ωB97M-V//ωB97X-D3(BJ) predicts that the electron-attachment-induced fragmentation of vapor-phase SO3 into SO2⁻ and neutral O (remark: not checked against measurements) has a 0 K thermochemical threshold energy of 2.27 eV.

ωB97M-V//ωB97X-D3(BJ) gives the gas-phase dissociative electron attachment e⁻ + IrClBr → IrBr + Cl⁻ (remark: not checked against measurements) a 0 K thermochemical threshold energy of 0.29 eV.

optB88-vdW//rev-vdW-DF2 gives the reaction Rh(CH2CHCHCH2)(Cp)* + O* → Rh(Cp)* + CH2CHCHCH2O* on Rh(111) (remark: this method puts whole depositions too far uphill) a reaction energy for separately adsorbed reactants and products of 0.00 eV.

transition-state theory with Eckart tunneling on PBE0-D3(BJ)//ωB97X-D3(BJ) predicts that the vapor-phase conversion of AlH(CH3)2 and SiCl4 into AlH(CH3)Cl and SiCl3CH3 by exchange of ligands (remark: not checked against measurements) has a log10 k_HPL at 100 °C (k in cm³/molecule/s) of -25.5, a log10 k_HPL at 200 °C (k in cm³/molecule/s) of -23.3, a log10 k_HPL at 300 °C (k in cm³/molecule/s) of -21.9 and a log10 k_HPL at 400 °C (k in cm³/molecule/s) of -20.8.

HSE06 on r2SCAN geometries predicts that an In atom (bonded to 5 O; 3.16 Å from the defect) at an O vacancy holding one H (charge +1; as H on metal; the missing O was bonded to 1 In and 2 Ga; nearest metals Ga at 1.5 Å, Ga at 2.0 Å, In at 2.5 Å, In at 3.2 Å and Ga at 3.6 Å) in amorphous InGaZnO4 quenched at 3 K/ps (remark: such values missed their lab check, which had only other elements; a learned potential made the glass; includes a lasting rearrangement of the glass) has a C_Q(¹¹⁵In) of -155 MHz.

PBEsol predicts that the band of the antisymmetric N-H stretch of weakly hydrogen-bonded NH2 bonded to Si (2 modes per cell) at the reacting site before the step N-H* + SiMe3Cl → N-SiMe2Cl* + CH4 on β-Si3N4(0001) with 6.0 NH2 and 6.0 NH per nm² (1.5 nm² cell) (remark: not checked against measurements; rough, from few k-points) has an infrared intensity per cell, sum of the two in-plane polarizations of 73 km/mol.

PBEsol predicts that RP Ca2SnO4 (stress-free, space group Pbca, the ideal Ruddlesden-Popper cell's axes a ≤ b, single domain at 0 K and fixed strain) (remark: not checked against measurements) has a b-axis relative permittivity between −1 and +1 MV/cm of 14.0, a b-axis polarisation at 1 MV/cm relative to zero field of 1.15 μC/cm² and a W_st (1 MV/cm, E ∥ b) of 0.58 J/cm³.

HSE06 ΔSCF on r2SCAN+rVV10 geometries predicts that a C atom (in C6H17HfN2O; bonded to 2 H, N and C; one of 2 alike) of the adsorbed product of the step O-Hf(NEtMe)3* + H2O → O-Hf(NEtMe)2(OH)* + HNEtMe (earlier: Hf(NEtMe)4 binds at O-H and loses NEtMe as HNEtMe) on α-cristobalite SiO2(101) with 4.9 single silanols per nm² (coverage 0.61 per nm²) (remark: not checked against measurements; the product may have lower forms) has a ΔBE(C 1s) vs. gas-phase TEMAHf (reference C bonded to 2 H, N and C) of -0.25 eV.